Calculated properties

## F impurity at the bcc-Mo Σ13(431)[1̄11] STGB, most energetically favourable interstice, solute density of one atom per 1.01 nm²
r2SCAN results
remark: this method missed its lab check
energy change on moving the solute from a substitutional site in bulk Mo to the segregation site: -2.42 eV